{"formula": "diaspore-type Fe(OH)F", "xc": "r2SCAN+U", "net magnetic moment μ [μ_B/atom]": 0.0}
{"formula": "Mn2VF6", "sg": "P42/m", "xc": "r2SCAN+U", "maximum local magnetic moment [Bohr magnetons]": 4.26, "spontaneous magnetization [T]": 0.00, "energy by which FM order is favored over the best competing order [meV per magnetic atom]": -6}
{"formula": "Rb₄Tl₄CaO₅", "sg": "No. 12", "xc": "r2SCAN+rVV10", "volume per atom [Å^3/atom]": 23}
{"formula": "FeVO₄ (iron vanadate)", "sg": "No. 109", "xc": "r2SCAN+rVV10", "net magnetic moment μ [μ_B/atom]": 0.0}
{"formula": "V2SbP", "sg": "Cmcm", "xc": "r2SCAN", "volume per atom [Å^3/atom]": 17}
{"formula": "BaTeO₂", "sg": "No. 12", "xc": "HSEsol", "formation enthalpy [eV per atom]": -1.9}
{"formula": "Li7Fe9O16", "sg": "P-1", "xc": "r2SCAN+U", "volume per atom [Å^3/atom]": 9}
{"formula": "CrWCl₆", "sg": "No. 162", "xc": "r2SCAN+U+rVV10", "crystallographic density Dx [g cm⁻³]": 3.81, "energy above the lowest-energy combination of other phases [meV atom⁻¹]": 50}
{"formula": "Sc₂NpSe₆", "sg": "No. 63", "xc": "r2SCAN", "formation enthalpy [eV per atom]": -1.6}
{"formula": "CsBaCrF6", "sg": "P3m1", "xc": "r2SCAN+U", "formation enthalpy [eV per atom]": -3.5}
{"formula": "beta-BaHf(PO₄)₂", "xc": "r2SCAN", "net magnetic moment μ [μ_B/atom]": 0.0}
{"formula": "CeAsS", "sg": "No. 129", "xc": "PBEsol", "remark": "the magnetic order is undecided", "net magnetic moment μ [μ_B/atom]": 0.0}